Compound & Space group & Method & Formation energy [eV per atom] \\
\hline
NaPtCu & Imma & r2SCAN & -0.26 \\